- MoAs2 (space group C2/m), (100) surface, 4.0 Å film: MACE-MPA-0 (machine-learned potential) surface energy 1.19 J/m^2
- beta-Si3N4 (space group P63/m), O substituting for N (site 2 of 2), 1 in 16: PBEsol substitution energy E_sub 1.03 eV
- CdCrSe2 (11-20) surface (space group No. 160), film thickness 4.2 Å: PBEsol mean NN distance 2.482 Å, separation of the film's two opposite outermost atomic planes 2.205 Å, minimum atomic pair distance r_min 2.418 Å
- HfVSe4 (001) surface (space group No. 14), film thickness 6.0 Å: PBEsol mean NN distance 2.403 Å, separation of the film's two opposite outermost atomic planes 4.524 Å, minimum atomic pair distance r_min 2.333 Å
- In3PSb2 (space group No. 156): PET-OMAD-S (machine-learned potential) formation energy from the elements -0.07 eV/atom
- VSnS2Se2 (space group No. 6), two-dimensional crystal, 1-layer-thick film: LDA density of states within about 0.2 eV of the Fermi energy 0.503 states/eV per atom
- CuPt-ordered GaP0.5As0.5, Va_Ga^{0} center (next to 3 As and 1 P), simulation box of 28 atoms: rSCAN (remark: doubtful: the moment doesn't fit the electron count, so bands are partly filled on this k-mesh) total magnetization of the cell 1.111 μB, maximum local spin moment 0.184 μB
- SrPtIn2 (001) surface (space group No. 63), film thickness 3.9 Å: PBEsol mean NN distance 2.824 Å, separation of the film's two opposite outermost atomic planes 3.058 Å, minimum atomic pair distance r_min 2.772 Å
- HfTiSi4 (space group F222): PBE density of states within about 0.2 eV of the Fermi energy 0.346 states/eV per atom
- SnSi4 (space group C2/m), P substituting for Si (site 4 of 4), 1 in 24: PBE lattice parameter a 7.007 Å, lattice parameter b 4.025 Å, unit cell dimension c 16.62 Å, average bond length at the dopant site (4 nearest neighbors) 2.484 Å, relative change in volume per atom -0.123 %
- chromium monotelluride, (10-10)-oriented slab, ≈10-Å-thick layer: HSE06 maximum local spin moment 3.992 μB
- ordered In0.5Ga0.5As (11-20) surface (space group No. 156), film thickness 6.2 Å: LDA ionization potential (IP) 5.46 eV